Calculated properties

Formula & Space group & Case & Theory & Remark & Result \\
\hline
tetragonal SrTiO3 & I4/mcm & Rh on Ti's site, charge 0, spin 1/2, about C1 symmetry, nucleus: Ti with 6 O at 1.87 to 2.04 Å, 3.95 Å from the atom with the most spin & DD-PBE0 on HSE06 geometries & not checked against measurements; some of the distortion may be the host's own & quadrupole coupling eQVzz/h of ⁴⁷Ti 3.51 MHz \\
reaction SiHCl3* → SiHCl2* + Cl* on Si-terminated tetragonal MoSi2(112) precovered with 3.6 (Cp) per nm² & - & supercell area of 1.65 nm² & harmonic transition-state theory on r2SCAN+rVV10//rev-vdW-DF2 & the same calculation in rev-vdW-DF2 missed its lab check on clean surfaces' barriers; the barrier may be too high, as the path starts above the reactants' lowest state; the layer rearranges into a higher form than its reference, and a lower one may exist; the search may have missed a lower arrangement of the layer; DFT didn't follow the whole path & log10 of the forward rate constant in s⁻¹ (200 °C) -8.2; log10 of the forward rate constant in s⁻¹ (300 °C) -4.7; log10 of the forward rate constant in s⁻¹ (400 °C) -2.3; log10 of the reaction probability per collision from the gas (300 °C, if the layer doesn't block it) -18.0 \\
CoAl (cobalt aluminide) & Pm$\bar{3}$m, No. 221 & under [110] uniaxial tensile stress & r2SCAN & run without spin, though a magnetic state lies lower at the highest stress; past the first instability in r2SCAN & true tensile stress (at 12.5% tensile strain) 32.0 GPa; true tensile stress (at 15% tensile strain) 35.2 GPa; true tensile stress (at 17.5% tensile strain) 37.6 GPa; true tensile stress (at 20% tensile strain) 39.2 GPa; true tensile stress (at 22.5% tensile strain) 40.0 GPa; true tensile stress (at 25% tensile strain) 40.3 GPa \\
ruthenium replacing one titanium atom 1.0 Å below the silicon-terminated (021) face of C49-TiSi$_{2}$ & - & a < c < b axis convention & BEEF-vdW on rescaled rev-vdW-DF2 geometries & the same calculation in rev-vdW-DF2 missed its lab check on pure metals; the real surface would probably be partly covered by its own adatoms & substitution energy (Ru taken from solid Ru, Ti returned to solid Ti) 0.37 eV; segregation energy (from the like site 4.5 Å deep, negative if this site is favored) -1.29 eV \\
amorphous oxide of Ga and Zn in the atomic ratio 1:1 & - & O atom (bonded to 1 Ga and 2 Zn; 3.60 Å from the defect) at an O vacancy (charge +2; the missing O was bonded to 2 Ga and 1 Zn; nearest metals Ga at 3.0 Å, Zn at 3.0 Å, Ga at 3.0 Å, Ga at 3.0 Å and Ga at 3.7 Å) & HSE06 on r2SCAN geometries & such values missed their lab check; a learned potential made the glass; includes a lasting rearrangement of the glass & quadrupole coupling C_Q of ¹⁷O -5.40 MHz \\
amorphous oxide of Ga and Zn in the atomic ratio 5:1 & - & O atom (bonded to 2 Ga and 1 Zn; 3.83 Å from the defect) at interstitial H (charge -1; as a hydroxyl; nearest metals Ga at 2.4 Å, Ga at 2.5 Å, Ga at 2.6 Å, Ga at 3.1 Å and Ga at 3.2 Å) & r2SCAN & such values missed their lab check; a learned potential made the glass; metals trap two of the electrons; includes a lasting rearrangement of the glass & quadrupole coupling C_Q of ¹⁷O 5.77 MHz; field-gradient asymmetry η 0.51 \\
C diffusion along the coincidence interface of Rh(111) with Ta-terminated WC-type TaN(0001) & - & matched at 16:13 surface cells, rotated by 13.9°, TaN strained by 1.5% and 1.5% & RPBE & the same calculation in r2SCAN missed its lab check; an idealized interface; metastable, as the host can rebuild around the defect & energy of the substitutional C above the most stable state of C there 1.77 eV \\
interstitial H near the Ge(001)/SiO$_{2}$ interface & - & 5.6 Å from interface 2 in a-SiO$_{2}$, bonded to 1 O for q = +1 and to 1 Si for q = -1 & r2SCAN & one site in one model; one charge is only metastable; its depth differs with its charge; the same calculation in HSE06 missed its lab check & transition level above valence band of Ge (+1/0) 1.72 eV; transition level above valence band of Ge (+1/-1) 0.78 eV \\
the reaction Ru(C6H6)(chd)* + O* → Ru(C6H6)* + cyclo[CH(O)CH2CH2CHCHCH]* on Ru(10-11) & - & chd: 1,3-cyclohexadiene & rev-vdW-DF2 & this method puts whole depositions too far uphill; an adsorbate's ring lies on the surface, and has nearly left its metal & reaction energy (each species adsorbed separately) -2.09 eV \\
Ca-for-Mo substitution in a freestanding 2H-phase MoS$_{2}$ monolayer & - & - & rev-vdW-DF2 & such values missed their lab check & transition level above valence band (+1/0) -0.10 eV; transition level below conduction band (+1/0) 1.83 eV; transition level relative to the vacuum level (+1/0) -6.26 eV; transition level above valence band (0/-1) 0.81 eV; transition level below conduction band (0/-1) 0.92 eV; transition level relative to the vacuum level (0/-1) -5.35 eV \\
the aqueous cleavage of the Si-N bond of Si(NHSiH3)2(OH)-NHSiH3 (a cluster model of silicon nitride) by HF with H3PO4 & - & 3 further explicit waters, etchant at 1 mol/L, its parts already together, associative path & ωB97M-V/SMD//B3LYP-D4 & this method missed its lab check & Gibbs energy of the second intermediate relative to the separated reactants (adduct, 25 °C) 5.6 kJ/mol \\
the reaction CH2NH2* → CHNH2* + H* on Al-terminated NiAl(100) & - & - & harmonic transition-state theory on r2SCAN+rVV10//rev-vdW-DF2 & the same calculation in rev-vdW-DF2 missed its lab check on barriers & log10 of the forward rate constant in s⁻¹ (200 °C) -2.5; log10 of the forward rate constant in s⁻¹ (300 °C) 0.4; log10 of the forward rate constant in s⁻¹ (400 °C) 2.4; log10 of the backward rate constant in s⁻¹ (300 °C, per site at unit coverages) 1.7 \\
amorphous In-Zn oxide (In:Zn = 5:1) & - & O vacancy with one H 2.5 Å away (charge 0; as H on metal; the missing O was bonded to 3 In and 1 Zn; the metals nearest to the vacant site are In at 2.0 Å, In at 2.4 Å, In at 2.5 Å, In at 2.5 Å and Zn at 3.7 Å) & LAK on r2SCAN geometries & not checked against measurements; a learned potential made the glass; it may ionize in a larger cell; this form is never the stable one in HSE06 & standard deviation of the whole ESR pattern from In, Ga and H hyperfine splittings 359.3 mT; standard deviation of the whole ESR pattern from In, Ga and H hyperfine splittings (without the nucleus that adds most) 12.5 mT; participation ratio of the spin (as a share of a cell of about 170 atoms) 0.037 \\
oxidative attack of ClO⁻ on the Si–Si bond of the SiF$_{3}$–SiH$_{3}$ cluster model of Si in water & - & explicit solvation by 3 extra waters, 1 molar etchant, oxidation in more than one elementary step & PBE0-D3(BJ)/SMD//B3LYP-D4 & this method missed its lab check; only the oxidant's O transfer was searched, and its Cl transfer may be much faster & Gibbs energy barrier at 25 °C (largest rise from the reactants or any minimum reached first) 57.3 kJ/mol; log10 of the Eyring rate per bond in s⁻¹ (25 °C, 1 mol/L of etchant) 2.8 \\
reaction CoCp2* → Co(cyclo[CCHCHCHCH])(Cp)* + H* on Co/Si-terminated CoSi(100) precovered with 10.2 H per nm² & - & supercell area of 1.56 nm² & harmonic transition-state theory on optB88-vdW//rev-vdW-DF2 & the same calculation in rev-vdW-DF2 missed its lab check on clean surfaces' barriers; includes a transfer of charge that depends on the cell, and is probably overstated; may be too fast, as any rise to the separated fragments isn't counted & log10 of the forward rate constant in s⁻¹ (200 °C) 6.9; log10 of the forward rate constant in s⁻¹ (300 °C) 7.8; log10 of the forward rate constant in s⁻¹ (400 °C) 8.5 \\
layered hexagonal (held flat) GaN with Mg on 8.33% of the cation sites and Hf on 8.33% of the cation sites & - & clamped to the wurtzite phase's (0001) plane at 0% biaxial strain, one quasi-random Ga40Mg4Hf4N48 cell & r2SCAN & not checked against measurements & lattice constant a 3.235 Å; lattice constant c 5.005 Å \\
the reaction SiCl3I* → SiCl3* + I* on Si-terminated Mo5Si3(110) & - & - & RPBE//rev-vdW-DF2 & - & energy of the transition state relative to the gas-phase reactant 0.55 eV \\
HfO$_{2}$($\bar{1}$11) (monoclinic, clean surface) & - & surface O atom (bonded to 2 Hf, and to Ti of the adsorbate; level with the adsorbate-free surface's top heavy atom; one of 2 alike) beside the adsorbed product of the step TiCl3* → TiCl2* + Cl* (earlier: TiCl4 dissociates at its bond to Cl), coverage = 0.76/nm2 & PBEsol ΔSCF on r2SCAN+rVV10 geometries & its lab check passed, but had no case like this; the product may have lower forms & core-level O 1s binding energy (from the vacuum level of the adsorbate-free surface, calibrated to one measured line) 536.27 eV; core-level O 1s binding-energy shift (relative to the substrate's own line) 0.62 eV \\
hydroxylated α-cristobalite SiO$_{2}$(101) (single silanols, 4.9 OH/nm²) & - & band of the bend of CH bonded to two C and Mg (the 4th highest in wavenumber of 4 such; 3 modes per cell) at the reacting site after the step O-SiMe3* + MgCp2 → O-Mg(C5H5)* + Si(C5H5)Me3 (earlier: SiMe3(NMe2) binds at O-H and loses NMe2 as HNMe2), 1.6 nm² surface cell & r2SCAN+rVV10 & such values missed their lab check in r2SCAN+rVV10; the product may have lower forms & harmonic wavenumber of the band's lowest mode 762 cm-1; harmonic wavenumber of the band's highest mode 795 cm-1; harmonic wavenumber (as seen by a field normal to the surface) 794 cm-1; harmonic wavenumber (as seen by a field parallel to the surface) 773 cm-1 \\
amorphous In-Ga-Zn oxide (In:Ga:Zn = 2:1:1) & - & O atom (bonded to 4 In; 3.37 Å from the defect) at an O vacancy (charge +2; the missing O was bonded to 1 In, 2 Ga and 1 Zn; nearest metals In at 1.9 Å, Ga at 2.2 Å, Zn at 2.2 Å, Ga at 2.3 Å and Zn at 2.9 Å) & r2SCAN & such values missed their lab check; a learned potential made the glass; the sign means little, as η is near 1 & quadrupole coupling C_Q of ¹⁷O -1.73 MHz; field-gradient asymmetry η 0.94 \\
a single Ga adatom on bare InP(110) & - & - & HSE06+D3(BJ)//r2SCAN+rVV10 & the same calculation in r2SCAN+rVV10 missed its lab check on metal adatoms & adsorption energy from the free atom (negative if bound) -2.040 eV \\
the aqueous oxidation of the In-As bond of In(OH)2(H2O)-AsH2 (a cluster model of InAs) by Cl2 & - & 3 further explicit waters, etchant at 1 mol/L, multistep oxidation & LC-ωPBE-D3(BJ)/SMD//B3LYP-D4 & this method missed its lab check; no saddle was found, so a constrained structure stands in for it; includes the metal's uptake of water; the metal may hold too few waters & Gibbs energy of the second transition state relative to the separated reactants (As-O forms, 25 °C) -262.9 kJ/mol; Gibbs energy of the third transition state relative to the separated reactants (In-As breaks, 25 °C) -262.0 kJ/mol \\
cleavage of the Si–O bond in Si(OH)$_{3}$-OH by aqueous HF$_{2}$⁻ & - & 1 M etchant, 4 more waters treated explicitly, associative channel & r2SCAN-D4/SMD//B3LYP-D4 & this method missed its lab check; the change with temperature is unreliable & log10 of the Eyring rate per bond in s⁻¹ (80 °C, 1 mol/L of etchant) 5.2 \\
Ru/o-Hf$_{0.5}$Zr$_{0.5}$O$_{2}$/Ru stack in short circuit ((111)-oriented Pca2_1 film, (0001)-oriented metal) & - & 6 cation planes thick, ordered alloy, hcp Ru strained to fit the film, abrupt single-domain model, polarization counted from cubic fluorite, with Ge in place of all the outermost cations at its top interface, at the bottom electrode & PBEsol on r2SCAN+rVV10 geometries & the same calculation in r2SCAN+rVV10 missed its lab check; includes any change in the interface's bonding & change in the electron barrier on polarization switching (pointing away from the electrode minus toward it) -0.20 eV \\